Simulation summary

monoclinic HfO2(001) slab confined between the (001) faces of two Ti3AlC electrodes, Al atom (bonded to 1 O at 1.83 Å and 8 Ti at 2.67 to 3.16 Å; bonded to the added O; 4.1 Å into the electrode from the electrode's outer plane) at interstitial O (4.1 Å into the electrode from the electrode's outer plane) in a stack / PBEsol ΔSCF on r2SCAN geometries (remark: atoms' shifts narrowly missed their lab check; one small model of the interface; the stack's own moments are left out) / core-level Al 2p binding energy (from the Fermi level, calibrated to one measured line): 72.80 eV